{"compound": "ScVF6", "space_group": "Fm-3m", "method": "PET-OMat-S (machine-learned potential)", "remark": "doubtful: the cell and its end members may not have kept one structure", "E_mix (ref. VF3 and ScF3, both Pm-3m) [meV/atom]": -6.465}